DFT results

According to r2SCAN, BeSiAsP (space group I2₁2₁2₁) has a dNN(Be–P) of 2.19 Å, a dNN(Be–As) of 2.24 Å and a dNN(Si–P) of 2.27 Å.